Simulation summary

compound & space group & system & functional & remark & electron affinity [eV] \\
\hline
orthorhombic LiEuO$_{2}$ & Pnma, No. 62 & (1 0 0) facet, 5.6-Å-thick slab & hybrid DFT (HSE06) & doubtful & 2.26 \\